Computed values

HSEsol gives Ca5SbP2 (Fmmm) a density of states within about 0.4 eV of the Fermi level of 0.249 states/eV per atom.
r2SCAN-L gives tetragonal Ir₄Pt₂Al₃Co₃ (No. 139) a density of states within about 0.4 eV of the Fermi level of 0.773 states/eV per atom, a spin polarisation near the Fermi level of -2.09 % and a largest spin moment on one atom of 1.717 μB.
DFT-PBEsol predicts that orthorhombic Sr₂IrPt₃Al₄ (No. 21) has a density of states within about 0.4 eV of the Fermi level of 0.460 states/eV per atom.
HSE12s gives a substitutional Mg impurity at the Ca site in rhombohedral Ca₂PtAl₃ (No. 166) (x_Mg = 12.5%) a density of states within about 0.4 eV of the Fermi level of 0.361 states/eV per atom.